DFT results

| Compound | Space group | Method | Result |
|---|---|---|---|
| SrLa2O4 | #62 | r2SCAN + SOC | spin splitting of the valence band 0.00 meV; valence-band linear Rashba/Dresselhaus spin-splitting coefficient 0.00 eV Å; conduction-band spin splitting 0.00 meV; coefficient α of the linear-in-k spin splitting in the conduction band 0.00 eV Å |
| LaRu2Al10 | #63 | DFT (r2SCAN) | unscreened Drude plasma energy 2.24 eV; minimum Drude plasma frequency over polarization directions 2.09 eV; lowest plasmon excitation energy 16.12 eV; total solar absorptance of an opaque surface 43 %; daylight transmittance of a 10 nm film 13 %; hyperbolic window width 0.00 eV |
| Cs2KRhF6 | Fm-3m | r2SCAN + SOC | bandgap (r2SCAN, SOC included) 2.65 eV |
| Ca3CuAl3 | #12 | DFT (r2SCAN) | absorption cross section per unit volume of a small sphere in water from 400 to 700 nm 30 μm²/μm³; absorption cross section per unit volume of a small sphere in water from 700 to 1350 nm 5.0 μm²/μm³ |
| Nb3SBr3Cl4 | #156 | r2SCAN + SOC | spin splitting of the valence band 0.00 meV; conduction-band spin splitting 0.00 meV; coefficient α of the linear-in-k spin splitting in the conduction band 0.06 eV Å |
| FrLiCdS2 | #119 | hybrid DFT (HSE06) | calculated bandgap 3.00 eV |
| C2H6O2 | P212121 | r2SCAN+rVV10 | conduction-band effective mass 1.50 m₀ |
| Rb2AuF4 | #123 | DFT (r2SCAN) | average volume per atom 21.6 Å³ per atom |